We ran PBEsol ΔSCF on HSE06 geometries on a Si atom (bonded to 1 O at 1.63 Å, 1 S at 1.99 Å and 2 Ge at 2.45 to 2.46 Å; bonded to the added S; 0.1 Å into the Si0.75Ge0.25 from the Si0.75Ge0.25/SiO2 interface at the channel's lower face) at a Si dangling bond (backed by two Ge and one O) with added S (charge 0; spin moment 1 μB; 0.8 Å into the amorphous SiO2 from the Si0.75Ge0.25/SiO2 interface at the channel's lower face) in a stack of Si₀.₇₅Ge₀.₂₅(001) channel strained to Si with HfO₂/SiO₂ as gate dielectric (remark: atoms' shifts narrowly missed their lab check; one small model of the interface; the alloy is an ordered stand-in; the mean of any spin-split line; includes a move of the unpaired electrons, which photoemission may not show; the frozen core made Si's shifts 12% too large in test molecules) and found that its Si 2p chemical shift relative to the same atom in the absence of the defect is -0.54 eV.
We ran HSE06 ΔSCF on r2SCAN geometries on a complex of silicon substituting for germanium and yttrium substituting for germanium in alpha-quartz germania (space group P3₁21) (charge -1, atom: Si with 4 O at 1.58 to 1.65 Å, part of the defect) (remark: such values missed their lab check; the frozen core may make Si's shifts 10 to 20% too large) and found that its Si 2p BE shift referenced to the silicon-on-germanium defect with charge 0 is -1.21 eV.
We ran HSE06 ΔSCF on r2SCAN geometries on a complex of sulfur substituting for nitrogen and silicon substituting for aluminum in aluminum nitride (charge 0, atom: Si with 3 N at 1.81 to 1.82 Å, 2 Al at 2.41 to 2.42 Å and 1 S at 2.50 Å, part of the defect) (remark: such values missed their lab check; the frozen core may make Si's shifts 10 to 20% too large) and found that its Si 2p BE shift referenced to the silicon-on-aluminum defect with charge +1 is -2.40 eV.
We ran r2SCAN ΔSCF on HSE06 geometries on a Si atom (bonded to 3 O at 1.64 to 1.67 Å and 1 Si at 2.63 Å; 1.3 Å from the defect's centre; 3.6 Å into the amorphous SiO2 from the interface at the C face (000-1) of 4H-SiC) at an O vacancy (charge 0; 2.5 Å into the amorphous SiO2 from the interface at the C face (000-1) of 4H-SiC) in a stack of SiO₂ on the {0001} faces of 4H-SiC (remark: atoms' shifts narrowly missed their lab check; one small model of the interface; the frozen core made Si's shifts 12% too large in test molecules) and found that its Si 2p chemical shift relative to the same atom in the absence of the defect is -0.90 eV.
When a Si atom (bonded to 2 Si at 2.35 to 2.41 Å and 1 Ge at 2.40 Å; 2.1 Å from the defect's centre; 6.2 Å into the Si0.5Ge0.5 from the interface) at a Ge vacancy (charge -1; spin moment 1 μB; 4.9 Å into the Si0.5Ge0.5 from the interface) in a stack of epi-Si₀.₅Ge₀.₅ on (001) Si with no strain relaxation is calculated with HSE06 ΔSCF (remark: atoms' shifts narrowly missed their lab check; one small model of the interface; the mean of any spin-split line; includes a move of the unpaired electrons, which photoemission may not show; the frozen core made Si's shifts 12% too large in test molecules), the Si 2p chemical shift relative to the same atom in the absence of the defect is -0.81 eV.
We ran HSE06 ΔSCF on a Si atom (bonded to 1 P at 2.31 Å and 3 Si at 2.35 to 2.37 Å; bonded to the added P; 1.8 Å into the Si from the Si/SiO2 interface at the channel's lower face) at a Si dangling bond (backed by two Si and one O) with P in place of the Si (charge 0; 0.4 Å into the Si from the Si/SiO2 interface at the channel's lower face) in a stack of HfO₂/SiO₂ gate stack on Si(001) (remark: atoms' shifts narrowly missed their lab check; one small model of the interface; the frozen core made Si's shifts 12% too large in test molecules) and found that its Si 2p CLS vs. the average BE inside defect-free Si is 0.07 eV.
We ran PBEsol ΔSCF on HSE06 geometries on a Si atom (bonded to 4 O at 1.60 to 1.64 Å; 3.1 Å from the defect's centre; 4.9 Å into the amorphous SiO2 from the interface) at an O vacancy (charge +2; 3.1 Å into the amorphous SiO2 from the interface) in a stack of amorphous Al₂O₃ on an amorphous SiO₂ substrate (remark: atoms' shifts narrowly missed their lab check; one small model of the interface; atoms move off their sites; the frozen core made Si's shifts 12% too large in test molecules; not converged with the cell's size) and found that its ΔBE(Si 2p) vs. the interior mean of defect-free amorphous SiO₂ is 0.97 eV and its initial-state part of ΔE_B(Si 2p) w.r.t. the mean E_B of interior sites in amorphous SiO₂ with the defect absent is 1.05 eV.
We ran r2SCAN ΔSCF on HSE06 geometries on a Si atom (bonded to 4 O at 1.58 to 1.78 Å; 2.8 Å from the defect's centre; 5.4 Å into the amorphous SiO2 from the interface) at an O vacancy (charge +2; 5.7 Å into the amorphous SiO2 from the interface) in a stack of simulation model 2 of a non-crystalline SiO₂ layer over non-crystalline InGaZnO₄ (remark: atoms' shifts narrowly missed their lab check; one small model of the interface; atoms move off their sites; the frozen core made Si's shifts 12% too large in test molecules) and found that its ΔBE(Si 2p) vs. the interior mean of defect-free amorphous SiO₂ is 2.43 eV.
We ran HSE06 ΔSCF on a Si atom (bonded to 3 Si at 2.33 to 2.47 Å; 3.8 Å from the defect's centre; 4.3 Å into the Si from the interface) at a Si vacancy (charge 0; 4.6 Å into the Si from the interface) in a stack of Si(001) with an overlayer of HfO₂ (remark: atoms' shifts narrowly missed their lab check; one small model of the interface; atoms move off their sites; the defect has rebonded away from its first site; the frozen core made Si's shifts 12% too large in test molecules) and found that its Si 2p CLS vs. the average BE inside defect-free Si is 0.41 eV.
When a Si atom (bonded to 1 N at 1.80 Å and 3 Si at 2.29 to 2.45 Å; 1.0 Å from the defect's centre; 1.3 Å into the amorphous Si4O5N2 from the interface) at an N vacancy (charge -1; 1.6 Å into the amorphous Si4O5N2 from the interface) in a stack of Si(001) with an overlayer of Si₄O₅N₂ is calculated with r2SCAN ΔSCF on HSE06 geometries (remark: atoms' shifts narrowly missed their lab check; one small model of the interface; the frozen core made Si's shifts 12% too large in test molecules; includes this model's interface dipole; not converged with the cell's size), the Si 2p CLS vs. the average BE inside defect-free Si is 0.41 eV.
When a Si atom (bonded to 1 H at 1.48 Å, 2 O at 1.62 to 1.63 Å and 1 Si at 2.38 Å; bonded to the added H; 0.2 Å into the amorphous SiO2 from the Si/SiO2 interface at the channel's upper face) at interstitial H (charge 0; spin moment 1 μB; 1.3 Å into the amorphous SiO2 from the Si/SiO2 interface at the channel's upper face) in a stack of ZrO2/SiO2 on Si(001) is calculated with PBEsol ΔSCF on HSE06 geometries (remark: atoms' shifts narrowly missed their lab check; one small model of the interface; the mean of any spin-split line; the frozen core made Si's shifts 12% too large in test molecules), the Si 2p chemical shift relative to the same atom in the absence of the defect is 0.22 eV.
When a complex of calcium substituting for zirconium and silicon substituting for zirconium in monoclinic zirconium dioxide (space group P2₁/c) (charge -2, atom: Si with 4 O at 1.62 to 1.70 Å, part of the defect) is calculated with r2SCAN ΔSCF (remark: such values missed their lab check; the frozen core may make Si's shifts 10 to 20% too large), the Si 2p BE shift referenced to the silicon-on-zirconium defect with charge 0 is -0.66 eV, the initial-state contribution to the Si 2p core-level shift relative to substitutional Si on the Zr site in charge state 0 is -0.70 eV and the final-state relaxation contribution to the Si 2p BE shift (reference: Si on the Zr sublattice at charge 0) is 0.04 eV.
We ran r2SCAN ΔSCF on HSE06 geometries on a Si atom (bonded to 2 O at 1.61 to 1.64 Å, 1 N at 1.70 Å and 1 Si at 2.42 Å; 1.3 Å from the defect's centre; 0.1 Å into the amorphous Si3N4 from the interface) at an O vacancy (charge -1; spin moment 1 μB; 0.3 Å into the amorphous Si3N4 from the interface) in a stack of SiO₂-on-Si₃N₄ structure (remark: atoms' shifts narrowly missed their lab check; one small model of the interface; the mean of any spin-split line; the carrier is trapped on other atoms nearby; the frozen core made Si's shifts 12% too large in test molecules) and found that its ΔBE(Si 2p) vs. the interior mean of defect-free amorphous Si₃N₄ is -0.59 eV.
We ran HSE06 ΔSCF on r2SCAN geometries on mercury substituting for silicon in 4H-silicon carbide (4H polytype, charge -2, on the Si site with 4 C at 1.89 to 1.90 Å, atom: Si with 4 C at 1.81 to 1.91 Å, 3.1 Å from the defect) (remark: such values missed their lab check; the frozen core may make Si's shifts 10 to 20% too large) and found that its Si 2p core-level shift relative to the same site in the perfect crystal is -1.00 eV and its Si 2p core-level binding energy shift relative to the average over Si sites in the perfect crystal is -0.98 eV.
We ran HSE06 ΔSCF on a Si atom (bonded to 4 O at 1.60 to 1.70 Å; 2.3 Å from the defect's centre; 2.4 Å into the amorphous SiO2 from the Si/SiO2 interface at the channel's lower face) at interstitial H (charge +1; 2.8 Å into the amorphous SiO2 from the SiO2/Hf0.5Zr0.5O2 interface nearest the channel's lower face) in a stack of Hf₀.₅Zr₀.₅O₂/SiO₂ gate stack on Si(001) (remark: atoms' shifts narrowly missed their lab check; one small model of the interface; the frozen core made Si's shifts 12% too large in test molecules) and found that its Si 2p chemical shift relative to the same atom in the absence of the defect is 1.00 eV.
When a Si atom (bonded to 1 O at 1.64 Å, 1 N at 1.71 Å and 2 Si at 2.29 to 2.34 Å; bonded to the added N; 2.5 Å into the Si from the interface) at a regular Si-Si bond with added NH (charge 0; 1.2 Å into the Si from the interface) in a stack of SiO₂/Si(001) stack (structure 3) is calculated with HSE06 ΔSCF (remark: atoms' shifts narrowly missed their lab check; one small model of the interface; the frozen core made Si's shifts 12% too large in test molecules), the Si 2p chemical shift relative to the same atom in the absence of the defect is 0.46 eV.
When a Si atom (bonded to 5 O at 1.66 to 1.80 Å; 2.6 Å from the defect's centre; 0.5 Å into the amorphous SiO2 from the interface) at an O vacancy (charge +2; 2.0 Å into the amorphous SiO2 from the interface) in a stack of monoclinic HfO2(001) on amorphous SiO2 is calculated with r2SCAN ΔSCF on HSE06 geometries (remark: atoms' shifts narrowly missed their lab check; one small model of the interface; atoms move off their sites; the frozen core made Si's shifts 12% too large in test molecules), the Si 2p chemical shift relative to the same atom in the absence of the defect is 0.61 eV.
We ran HSE06 ΔSCF on a Si atom (bonded to 3 Si at 2.35 to 2.50 Å; 2.0 Å from the defect's centre; 7.6 Å into the Si0.75Ge0.25 from the other interface) at a Si vacancy (charge -1; spin moment 1 μB; 7.6 Å into the Si0.75Ge0.25 from the interface) in a stack of epi-Si₀.₇₅Ge₀.₂₅ on (001) Si with no strain relaxation (remark: atoms' shifts narrowly missed their lab check; one small model of the interface; the mean of any spin-split line; includes a move of the unpaired electrons, which photoemission may not show; the frozen core made Si's shifts 12% too large in test molecules) and found that its E_B(Si 2p) − ⟨E_B⟩(Si 2p inside defect-free Si₀.₇₅Ge₀.₂₅) is -0.30 eV.
When a Si atom (bonded to 1 H at 1.43 Å and 3 O at 1.60 to 1.64 Å; bonded to the added H; 3.0 Å into the amorphous SiO2 from the interface) at interstitial H (charge -1; 2.5 Å into the amorphous SiO2 from the interface) in a stack of amorphous Hf₀.₅Zr₀.₅O₂ on an amorphous SiO₂ substrate is calculated with r2SCAN ΔSCF on HSE06 geometries (remark: atoms' shifts narrowly missed their lab check; one small model of the interface; the frozen core made Si's shifts 12% too large in test molecules; not converged with the cell's size), the ΔBE(Si 2p) vs. the interior mean of defect-free amorphous SiO₂ is -1.08 eV.
When a Si atom (bonded to 4 N at 1.68 to 1.89 Å; 3.3 Å from the defect's centre; 5.0 Å into the amorphous Si3N4 from the interface at the N face (000-1) of Al0.25Ga0.75N) at an N vacancy (charge +3; 3.7 Å into the amorphous Si3N4 from the interface at the N face (000-1) of Al0.25Ga0.75N) in a stack of Si3N4 on the polar faces of Al0.25Ga0.75N is calculated with r2SCAN ΔSCF on HSE06 geometries (remark: atoms' shifts narrowly missed their lab check; one small model of the interface; includes a wider rearrangement of the stack; atoms move off their sites; a bond of the stack has broken; the frozen core made Si's shifts 12% too large in test molecules), the Si 2p chemical shift relative to the same atom in the absence of the defect is 1.33 eV.
We ran PBEsol ΔSCF on r2SCAN geometries on a complex of lanthanum substituting for zirconium and a hydrogen interstitial defect in zirconium orthosilicate (space group I4₁/amd) (charge 0, atom: Si with 4 O at 1.58 to 1.70 Å, 2.2 Å from the defect) (remark: such values missed their lab check; the frozen core may make Si's shifts 10 to 20% too large) and found that its Si 2p BE shift vs. pristine crystal is 0.41 eV.
We ran HSE06 ΔSCF on a Si atom (bonded to 1 F at 1.59 Å, 2 O at 1.60 to 1.62 Å and 1 Si at 2.32 Å; bonded to the added F; 1.3 Å into the amorphous SiO2 from the interface) at a Si dangling bond (backed by two O and one Si) with added F (charge 0; 1.7 Å into the amorphous SiO2 from the interface) in a stack of SiO₂/strained-Si₀.₇₅Ge₀.₂₅(110) (in-plane lattice constant of Si) (remark: atoms' shifts narrowly missed their lab check; one small model of the interface; the frozen core made Si's shifts 12% too large in test molecules; includes this model's interface dipole) and found that its E_B(Si 2p) − ⟨E_B⟩(Si 2p inside defect-free Si₀.₇₅Ge₀.₂₅) is 2.75 eV.
When Si on Al's site next to Zr on Al's site in alpha-Al2O3 (space group R-3c) (charge 0, atom: Si with 3 O at 1.72 Å, part of the defect) is calculated with HSE06 ΔSCF on r2SCAN geometries (remark: such values missed their lab check; the frozen core may make Si's shifts 10 to 20% too large), the Si 2p BE shift referenced to the silicon-on-aluminum defect with charge +1 is -2.96 eV.
When copper substituting for silicon in zinc blende SiGe (an ordered alloy, charge -3, atom: Si with 4 Ge at 2.39 to 2.41 Å, 3.9 Å from the defect) is calculated with PBEsol ΔSCF on r2SCAN geometries (remark: such values missed their lab check; one k-point can split like atoms by about 0.3 eV; the frozen core may make Si's shifts 10 to 20% too large), the Si 2p BE shift vs. pristine crystal is -0.83 eV.
When a Si atom (bonded to 3 O at 1.62 to 1.65 Å and 1 Si at 2.51 Å; 1.3 Å from the defect's centre; 5.3 Å into the amorphous SiO2 from the interface) at an O vacancy (charge 0; 4.5 Å into the amorphous SiO2 from the interface) in a stack of SiO₂/strained-Si₀.₅Ge₀.₅(001) (in-plane lattice constant of Si) is calculated with PBEsol ΔSCF on HSE06 geometries (remark: atoms' shifts narrowly missed their lab check; one small model of the interface; the alloy is an ordered stand-in; a final state kept from drawing electrons into an empty level; the frozen core made Si's shifts 12% too large in test molecules), the Si 2p chemical shift relative to the same atom in the absence of the defect is -0.54 eV, the initial-state component of the Si 2p CLS vs. the same atom in the defect-free cell is 0.02 eV and the final-state relaxation contribution to the Si 2p BE shift vs. the same atom with no defect is -0.56 eV.
We ran PBEsol ΔSCF on HSE06 geometries on a Si atom (bonded to 2 O at 1.64 to 1.67 Å, 1 N at 1.79 Å and 1 Ga at 2.48 Å; 1.4 Å from the defect's centre; 1.1 Å into the amorphous SiO2 from the interface at the N face (000-1) of GaN) at an O vacancy (charge 0; 1.7 Å into the amorphous SiO2 from the interface at the N face (000-1) of GaN) in a stack of slab of GaN with SiO₂-covered polar faces (remark: atoms' shifts narrowly missed their lab check; one small model of the interface; the frozen core made Si's shifts 12% too large in test molecules) and found that its ΔBE(Si 2p) vs. the interior mean of defect-free amorphous SiO₂ is -0.94 eV, its initial-state part of ΔE_B(Si 2p) w.r.t. the mean E_B of interior sites in amorphous SiO₂ with the defect absent is 0.18 eV and its final-state contribution to the Si 2p core-level shift relative to the mean line inside defect-free amorphous SiO₂ is -1.12 eV.
We ran HSE06 ΔSCF on a Si atom (bonded to 4 N at 1.77 to 1.91 Å; 3.5 Å from the defect's centre; 1.4 Å into the amorphous Si3N4 from the interface at the N face (000-1) of GaN) at interstitial H (charge +1; 0.2 Å into the amorphous Si3N4 from the interface at the N face (000-1) of GaN) in a stack of slab of GaN with Si₃N₄-covered polar faces (remark: atoms' shifts narrowly missed their lab check; one small model of the interface; the frozen core made Si's shifts 12% too large in test molecules) and found that its ΔBE(Si 2p) vs. the interior mean of defect-free amorphous Si₃N₄ is 1.19 eV.
We ran PBEsol ΔSCF on HSE06+D3(BJ) geometries on a Si atom (bonded to 3 O at 1.61 to 1.63 Å and 1 Si at 2.42 Å; 1.4 Å from the defect's centre; 3.5 Å into the amorphous SiO2 from the interface) at an O vacancy (charge 0; 2.7 Å into the amorphous SiO2 from the interface) in a stack of 1L MoS₂ covered by amorphous SiO₂ (remark: atoms' shifts narrowly missed their lab check; one small model of the interface; the frozen core made Si's shifts 12% too large in test molecules) and found that its ΔBE(Si 2p) vs. the interior mean of defect-free amorphous SiO₂ is -0.54 eV, its initial-state part of ΔE_B(Si 2p) w.r.t. the mean E_B of interior sites in amorphous SiO₂ with the defect absent is -0.05 eV and its final-state contribution to the Si 2p core-level shift relative to the mean line inside defect-free amorphous SiO₂ is -0.49 eV.
When a Si atom (bonded to 1 F at 1.61 Å and 3 Si at 2.36 to 2.44 Å; bonded to the added F; 1.1 Å into the Si from the interface) at a Si dangling bond (backed by three Si) with added F (charge 0; 0.3 Å into the Si from the interface) in a stack of Si(001) with an overlayer of Si₂N₂O is calculated with r2SCAN ΔSCF on HSE06 geometries (remark: atoms' shifts narrowly missed their lab check; one small model of the interface; the frozen core made Si's shifts 12% too large in test molecules), the Si 2p chemical shift relative to the same atom in the absence of the defect is 1.06 eV.
We ran HSE06 ΔSCF on a Si atom (bonded to 1 O at 1.65 Å, 2 Ge at 2.39 to 2.42 Å and 1 Si at 2.48 Å; 1.3 Å from the defect's centre; 0.4 Å into the Si0.5Ge0.5 from the Si0.5Ge0.5/SiO2 interface at the channel's upper face) at an O vacancy (charge 0; 0.1 Å into the amorphous SiO2 from the Si0.5Ge0.5/SiO2 interface at the channel's upper face) in a stack of Si₀.₅Ge₀.₅(001) channel strained to Si with HfO₂/SiO₂ as gate dielectric (remark: atoms' shifts narrowly missed their lab check; one small model of the interface; the alloy is an ordered stand-in; the frozen core made Si's shifts 12% too large in test molecules) and found that its E_B(Si 2p) − ⟨E_B⟩(Si 2p inside defect-free Si₀.₅Ge₀.₅) is 1.11 eV.